Calculated properties

Ti (P6_3/mmc), open [1-100] step on the (0001) surface, average of the two alternating single-layer steps on the unreconstructed stepped (1 1 -2 11) surface with 8.0 Å wide terraces
functional: LDA on rescaled PBEsol geometries
remark: such dipoles came out smaller than the few measured ones
step dipole moment per period (positive if it lowers the work function): 0.701 D

TiN (Fm-3m), open-type step running in the [11-2] direction on the (111) facet with titanium termination, (7 11 9) vicinal, unreconstructed one-layer step, 13.4 Å wide terraces, next-to-lowest PBEsol energy edge termination at midpoint chemical potentials, least-coordinated Ti having 2 neighbours, no excess of either element
functional: RPBE on rescaled PBEsol geometries
remark: such dipoles came out smaller than the few measured ones
step dipole moment per period (positive if it lowers the work function): 1.059 D

NiSi2, open [11-2] step on the (111) surface, CaF2-type, unreconstructed vicinal (597), 13.3 Å wide terraces terminated by a complete Si-Ni-Si trilayer, stoichiometric monolayer-high step, lowest-energy edge (PBEsol, midpoint of the chemical potential range), least coordinated atom Si (CN = 5)
functional: PBEsol
remark: such dipoles came out smaller than the few measured ones
step dipole moment per period (positive if it lowers the work function): -0.469 D

Ni (Fm-3m), {100}-microfaceted close-packed step (A step) on the (111) surface, non-reconstructed (557) vicinal slab, 1 ML step height, 12.0 Å terrace width
functional: r2SCAN+rVV10 on rescaled PBEsol geometries
remark: such dipoles came out smaller than the few measured ones
step dipole moment per period (positive if it lowers the work function): 0.135 D

Co (Fm-3m), step along [011] on the (100) surface, unreconstructed, one layer high, from the vicinal (11 -1 1) surface with terraces 13.5 Å wide
functional: LDA on rescaled PBEsol geometries
remark: such dipoles came out smaller than the few measured ones
step dipole moment per period (positive if it lowers the work function): 0.072 D

W (Im-3m), [0-11] step (for a miscut toward (100)) on the (211) surface, non-reconstructed (311) vicinal slab, 1 ML step height, 7.3 Å terrace width
functional: PBEsol
remark: such dipoles came out smaller than the few measured ones
step dipole moment per period (positive if it lowers the work function): 0.211 D